[DFT (PBEsol)] monoclinic ordered Ta0.25Nb0.75CoP in Pm, monoclinic, +4.5% [100]/[001] shear strain: energy difference ΔE with respect to the unstrained lattice = 10.70 meV/atom, stress in shear = 6.184 GPa
[PET-OMAD-S (machine-learned potential)] orthorhombic MgZn5O6 in C222, orthorhombic, (010) biaxial strain, ε = +0.8%: energy difference ΔE with respect to the unstrained lattice = 0.459 meV/atom, half-trace of the in-plane stress tensor (compression negative) = 0.785 GPa
[PET-OMat-S (machine-learned potential)] CsLaCdTe3 in Cmcm, +1.5% uniaxial strain along [100], other dimensions held: energy difference ΔE with respect to the unstrained lattice = 1.137 meV/atom, σ_uniaxial (tensile > 0) = 0.567 GPa
[DFT (PBEsol)] monoclinic NaTiSe4 in P21/c, monoclinic, +3% biaxial strain parallel to (010), zero out-of-plane strain: energy difference ΔE with respect to the unstrained lattice = 8.473 meV/atom, half-trace of the in-plane stress tensor (compression negative) = 1.770 GPa
[PET-OMat-S (machine-learned potential)] CaScAl6 in P4/mmm, +3% biaxial strain in the (001) plane: energy difference ΔE with respect to the unstrained lattice = 14.36 meV/atom, half-trace of the in-plane stress tensor (compression negative) = 3.866 GPa
[r²SCAN+D3(BJ)] monoclinic Zr2Sn3Se10 in C2/m, monoclinic, uniaxial ε_[010] = +1.6%, ε⊥ = 0: energy difference ΔE with respect to the unstrained lattice = 2.275 meV/atom, σ_uniaxial (tensile > 0) = 1.767 GPa
[MACE-MPA-0 (machine-learned potential)] Y2CuAgSe4 in Pm, -1.2% biaxial strain in the (001) plane: energy difference ΔE with respect to the unstrained lattice = 2.150 meV/atom, half-trace of the in-plane stress tensor (compression negative) = -1.161 GPa
[PET-OMat-S (machine-learned potential)] hexagonal Mo4AlGeC2 in P-6m2, hexagonal, (10-10) biaxial strain, ε = +1.2%: energy difference ΔE with respect to the unstrained lattice = 3.609 meV/atom, half-trace of the in-plane stress tensor (compression negative) = 3.516 GPa